Computed values

N12 run on CoAuP [P4/nmm] (remark: doubtful: it relaxed to a cell whose proportions differ from the given one's by over 8%) finished: lowest Γ-point phonon frequency excluding acoustic modes (imaginary reported as negative) = 57.90 1/cm
MACE-MPA-0 (machine-learned potential) run on Mg2Rh4GaSi [P4/mmm] finished: lowest Γ-point phonon frequency excluding acoustic modes (imaginary reported as negative) = 117.2 1/cm